Simulation summary

Task: estimate the harmonic transition-state theory on RPBE//rev-vdW-DF2 result for the elementary step SiCl2N(C(CH3)(NCH3))(CH3)* → SiCl2* + Me-amd* on NiSi(111) with mixed Ni/Si termination (Me-amd: N,N'-dimethylacetamidinate).
Answer: log10 k_fwd (s⁻¹) at 200 °C 8.6, log10 k_fwd (s⁻¹) at 300 °C 9.6, log10 k_fwd (s⁻¹) at 400 °C 10.2 and 300 °C reverse rate constant per site at unit coverages, log10(k/s⁻¹) 1.4

Q: What does rev-vdW-DF2 give for AlH(CH3)I adsorbate on the aluminum-terminated (001) face of θ-CuAl2 (remark: this method missed its lab check)?
A: The adsorption energy ΔE_ads (exothermic negative) is -1.88 eV and the formation energy ΔEf with respect to solid aluminum and gaseous CH4, HI and H2 is -1.78 eV.

Q: What does transition-state theory on HSE06-D3(BJ)//r2SCAN+rVV10 give for the reaction O-H* + Hf(NMe2)4 → O-Hf(NMe2)3* + HNMe2 (Hf(NMe2)4 = tetrakis(dimethylamido)hafnium) at a full inhibitor layer of CF3COOH (bound by CF3COOH + OH* → C2O2F3* + H2O; 3.4 per nm²), less one molecule per cell, on OH-terminated amorphous SiO2 (4.1 OH nm⁻²) (1.45 nm² surface unit cell, gas-phase pressure of 10 Pa) (remark: not checked against measurements; from a constrained structure, not a true saddle; one patch of a glass that a learned potential made; the slab has a lower form; with estimated vibrations)?
A: The decadic logarithm of the rate coefficient in s⁻¹ for reaction out of the adsorbed state at 250 °C is 3.9.

Q: What does HSE06 ΔSCF on r2SCAN+rVV10 geometries give for a C atom (in C13H17HfO; bonded to H and 2 C; one of 3 alike) of the adsorbed product of the step O-H* + Hf(MeCp)2Me(OMe) → O-Hf(MeCp)2(OMe)* + CH4 on surface-hydroxylated (0001) α-Al2O3 (areal density of bridging OH = 15.3 nm⁻²) (coverage = 0.73/nm2) (remark: not checked against measurements; the product may have lower forms)?
A: The core-level C 1s binding-energy shift (relative to C bonded to H, 2 C and Hf in gaseous Hf(MeCp)2Me(OMe), 1.42, 1.42 and 2.50 Å from its heavy neighbours) is -2.67 eV.

Q: What does r2SCAN give for tungsten replacing hafnium in HfZrO4 in Pc (total magnetization (μB): 0 for q = +2, 1 for q = +1) (remark: the host also self-traps holes; such barriers missed their lab check, and real ones can be far lower)?
A: The classical barrier for hole capture at charge state +1 (configuration-coordinate diagram) is 0.80 eV and the nonradiative hole capture barrier in the Marcus approximation, charge state +1 before capture is 0.73 eV.

Q: What does optB88-vdW//r2SCAN+rVV10 give for trichloro(cyclopentadienyl)hafnium adsorbed on Si(100)-(2×1) with two H per dimer, one on each dimer atom (simulation cell cross-section 1.18 nm²) (remark: not checked against measurements)?
A: The adsorption energy of the intact molecule, negative when bound is -0.63 eV.

Task: estimate the r2SCAN+rVV10 result for tetragonal (P42/nmc) Hf0.5Zr0.5O2 with Ce on 12.5% of the cation sites (clamped to the polar phase's (001) plane at 0% biaxial strain, in its own lowest orientation, one quasi-random Hf14Zr14Ce4O64 cell).
Answer: theoretical density 8.088 g/cm^3 and effective frequency of the polar phonons 164 1/cm

Q: What does transition-state theory with Eckart tunneling on ωB97M-V//ωB97X-D3(BJ) give for the formation of IrH2Cl(CO)3 from IrH(CO)3 and HCl by gas-phase oxidative addition (remark: this method missed its lab check on rates; may be far slower at low pressure)?
A: The log10 P_rxn (per collision, T = 100 °C, high-pressure limit) is -9.4, the log10 P_rxn (per collision, T = 200 °C, high-pressure limit) is -8.2, the log10 P_rxn (per collision, T = 300 °C, high-pressure limit) is -7.5 and the log10 P_rxn (per collision, T = 400 °C, high-pressure limit) is -6.9.

Task: estimate the HSE06 (relaxed in HSE06) result for Cl on O's site in amorphous In-Zn oxide (In:Zn = 1:3) (at an O site originally bonded to Zn at 1.95 Å, Zn at 1.98 Å, Zn at 2.01 Å, In at 2.22 Å) (remark: a learned potential made the glass; not checked against measurements; one site in one model).
Answer: energy of the oxygen vacancy filling reaction with half a molecule of Cl2 (defect charge 0 unfilled and +1 filled, Fermi level at the conduction band minimum, negative if favoured) -2.07 eV

Task: estimate the LDA on r2SCAN+rVV10 geometries result for a free-standing (110) film of 8 cation layers cut from monoclinic (P21/c) HfO2 (with 1 HCl taken up on each face per 38 Å² cell) (remark: not checked against measurements; sensitive to the arrangement of H).
Answer: vacuum-level difference ΔE_vac between the two sides (absolute value) 0.00 eV

Task: estimate the ωB97M-V//PBE0-D3(BJ) result for the gas-phase reaction PtF4 → PtF3 + F (remark: not checked against measurements; spin-orbit coupling is treated only roughly).
Answer: enthalpy change for the reaction at 298 K 269.2 kJ/mol

Q: What does HSE06 on r2SCAN geometries give for an O atom (bonded to 4 In; 2.64 Å from the defect) at interstitial H (charge -1; as a hydroxyl; nearest metals In at 2.4 Å, In at 2.5 Å, Ga at 2.8 Å, In at 2.9 Å and In at 3.0 Å) in non-crystalline In-Ga oxide of metal composition In:Ga = 1:1 (remark: such values missed their lab check; a learned potential made the glass; it may ionize in a larger cell; metals trap two of the electrons, and in HSE06 such forms are almost never as stable as charge +1; includes a lasting rearrangement of the glass)?
A: The ¹⁷O QCC (C_Q) is 3.76 MHz.

Q: What does HSE06 on r2SCAN+rVV10 geometries give for In-doped monoclinic ZrO2 (P21/c) with In on 6.25% of cation sites and charge-compensating vacancies on 1.56% of O sites (epitaxially strained to the (001) plane of the polar phase at -2% biaxial strain, in its own lowest-energy orientation, single Zr30In2O63 SQS) (remark: not checked against measurements)?
A: The calculated energy band gap (counting any defect levels) is 4.94 eV.

Q: What does B3LYP-D4/C-PCM give for the third intermediate in the aqueous cleavage of the Si-N bond of Si(NH2)2(OH)-NHSiH3 (a cluster model of silicon nitride) by acetic acid (3 further explicit waters, etchant at 1 mol/L, associative path; at this point: adduct)?
A: The Si-N bond distance (bond to the leaving group) is 1.732 Å.

Q: What does r2SCAN molecular dynamics give for the Si primary knock-on atom (PKA) in SiGe in F-43m (T = 0 K, N = 144 atoms, CN = 4 (Ge), PKA direction [0.34 0.92 -1], 49° off the PKA→Ge bond vector, impact parameter b = 1.0 Å to Si 3.8 Å ahead) (remark: not checked against measurements)?
A: The minimum recoil energy to leave any persistent lattice defect is 10.4 eV and the Ed (Frenkel defect, not necessarily of the primary knock-on atom) is 10.4 eV.

Q: What does HSE06 give for N on Se's site beside a vacancy of Se across the layer in free-standing monolayer 2H-WSe2 (remark: not checked against measurements)?
A: The neutral defect formation energy referenced to N2 gas and solid Se is 3.76 eV.

Task: estimate the r2SCAN-D4/SMD//B3LYP-D4 result for the H2NCH2CH2NH2-assisted aqueous reaction SiF3-N(SiH3)2 + H2O (Si–N cleavage, silicon nitride cluster model) (explicit solvation by 3 further H2O, 1 mol dm⁻³ etchant, by an associative mechanism) (remark: this method missed its lab check; ωB97M-V's Si-N barriers are far below those from measured etch rates).
Answer: Gibbs free energy of activation ΔG‡ at 25 °C for the greatest climb from the reactants or any previously reached minimum 39.7 kJ/mol and log10 of the Eyring rate constant per bond (s⁻¹) at 25 °C and 1 M etchant 5.8

Q: What does RPBE on rescaled r2SCAN geometries give for a free-standing 0.7 nm thick (001) film of Ni2Si in Pnma (12 atomic layers, both faces Ni-terminated and cut 0.64 Å above the next Si layer, 300 K, current along [100]) (remark: not checked against measurements)?
A: The Sharvin conductance per unit width with EF shifted by -0.2 eV is 5.98 G₀/nm, the Sharvin conductance per unit width with EF shifted by -0.1 eV is 6.55 G₀/nm, the Sharvin conductance per unit width with EF shifted by +0.1 eV is 6.27 G₀/nm and the Sharvin conductance per unit width with EF shifted by +0.2 eV is 6.81 G₀/nm.

Task: estimate the transition-state theory on r2SCAN-D4//PBE0-D3(BJ) result for the gas-phase reaction SEt2 → SHEt + C2H4 (remark: not checked against measurements).
Answer: log10(k∞/s⁻¹) at 200 °C -14.0, log10(k∞/s⁻¹) at 300 °C -9.1 and log10(k∞/s⁻¹) at 400 °C -5.6

Q: What does ωB97M-V//ωB97X-D3(BJ) give for gaseous SiH2(NHtBu) (name: (tert-butylamido)dihydridosilicon)?
A: The silicon 3p content of the orbital containing the added electron in the relaxed negative ion is 70 %, the silicon 3s content of the orbital containing the added electron in the relaxed negative ion is 19 %, the hydrogen 1s content of the orbital containing the added electron in the relaxed negative ion is 7 % and the rms radius of the anion orbital holding the extra electron after geometry relaxation is 1.8 Å.

Task: estimate the HSE06-D3(BJ)//r2SCAN+rVV10 result for the reaction N-SiH2I* + NH2 → N-SiHI* + NH3 (hydrogen abstraction by a radical; following N-H* + SiH2I2 → N-SiH2I* + HI; the grafted Si is bonded to one NH of the surface) on β-Si3N4(0001) slab with 6.0 NH2 and 6.0 NH surface sites per nm² (slab area 1.50 nm² per cell) (remark: not checked against measurements).
Answer: overall reaction energy ΔE (isolated reactants → isolated products) -1.01 eV, reaction energy from isolated reactants to adsorbed products (before desorption) -1.33 eV and E_des of the gas-phase product 0.32 eV

Task: estimate the ωB97M-V//r2SCAN+rVV10 result for the reaction Hf(NMe2)4 → Hf(NMe2)3* + NMe2* (Hf(NMe2)4 = tetrakis(dimethylamido)hafnium) on amorphous Ta2O5 with 4.7 OH per nm² (1.27 nm² cell) (remark: not checked against measurements; one patch of a glass that a learned potential made; the slab has a lower form).
Answer: ΔEr for forming the adsorbed products from the non-interacting reactants -2.08 eV

Task: estimate the RPBE + Boltzmann transport result for ScRu3C in Pm-3m (remark: the same calculation in r2SCAN missed its lab check).
Answer: carrier mean free path of the electrons at 295 K, as the ρλ product over the electron-phonon resistivity 6.51 nm and current-weighted electron mean free path at 295 K 8.33 nm

Q: What does HSE06 give for Y on Hf's site in a stack of amorphous HfO2 between Ru(0001) electrodes (2.7 Å from the outermost atomic plane of the electrode at interface 1, coordinated by 5 O and 3 Ru, 10.5×10¹³ cm⁻²) (remark: one site in one model; run without spin; only its sign was checked against measurements)?
A: The ΔΦB,n (> 0 when the effective work function increases) is 0.28 eV.

Q: What does RPBE//rev-vdW-DF2 give for the elementary step *(CH3)3CNH2 → *(CH3)3CNH + *H on tetragonal-phase MoSi2(110) with mixed Mo/Si termination (remark: not checked against measurements)?
A: The energy of reaction with all species adsorbed separately is 0.54 eV.

Task: estimate the r2SCAN+rVV10 result for C2H6/Pt(111), clean surface (molecular adsorption, coverage 0.94 nm⁻²).
Answer: shortest H(adsorbate)-Pt(surface) bond length 2.36 Å, maximum adsorption-induced C–H bond length change 0.015 Å and largest change in C–C bond distance upon adsorption -0.005 Å

Task: estimate the r2SCAN result for an In atom (bonded to 5 O; to 6 O without the defect; 3.77 Å from the defect) at interstitial H (charge -1; as H on metal; nearest metals Zn at 1.6 Å, Ga at 1.8 Å, Ga at 2.7 Å, In at 3.1 Å and Ga at 3.3 Å) in a-InGaZnO4 (remark: such values missed their lab check, which had only other elements; a learned potential made the glass; usually not the lowest form at this charge).
Answer: QCC C_Q for In-115 165 MHz and quadrupolar asymmetry parameter ηQ 0.43

Q: What does ωB97M-V//ωB97X-D3(BJ) give for gaseous La(OH)3 (name: trihydroxolanthanum)?
A: The O 2p contribution to the hole orbital after ionisation without geometry relaxation is 97 % and the root-mean-square radius of the orbital emptied on vertical ionisation is 2.3 Å.

Task: estimate the r2SCAN + SOC + Boltzmann transport with a constant relaxation time result for maldonite (Au2Bi) (r2SCAN-optimized geometry) (remark: the same calculation in r2SCAN missed its lab check on Hall coefficients for a constant mean free path).
Answer: initial slope dρ_H/dB of the ordinary Hall resistivity at 295 K (negative if electron-like) 4.42 ×10⁻¹⁰ m³/C

Task: estimate the RPBE on r2SCAN+rVV10 geometries result for one Ir atom on a free-standing pristine PtSe2 monolayer with the octahedral 1T structure (remark: the same calculation in r2SCAN+rVV10 missed its lab check; may not be converged; a lower state that displaces an atom of the sheet isn't counted).
Answer: Eb at the lowest-energy site, relative to the free atom (positive = bound) 3.83 eV

Task: estimate the HSE06 + Boltzmann transport with a constant mean free path result for V2GaC in P63/mmc (r2SCAN structure) (remark: the same calculation in r2SCAN missed its lab check).
Answer: ordinary RH (B ∥ a, B → 0, 295 K) -1.77 ×10⁻¹⁰ m³/C, initial slope dρ_H/dB of the ordinary Hall resistivity at 295 K for B ∥ c (negative if electron-like) 0.888 ×10⁻¹⁰ m³/C and ordinary ⟨RH⟩ (295 K, B → 0, orientation average) -0.886 ×10⁻¹⁰ m³/C

Task: estimate the PBEsol result for Cl substituting for Al at the coincidence interface of Al-terminated θ-CuAl2(001) with Ti(0001) (A = 1.08 nm² per solute, coincidence lattice of 3:15 surface meshes, azimuthal rotation 15°, Ti strained by 0.1% and -3.6%) (remark: the same calculation in r2SCAN missed its lab check; an idealized interface, with no sites tried inside the Ti; the partner has distorted; the interface was relaxed in a higher electronic state; the conductor would break within itself first).
Answer: effect of solute on work of separation, per solute atom, Rice-Wang (positive = cohesion-enhancing, negative = embrittling), CuAl2-side fracture surface carrying the solute -1.33 eV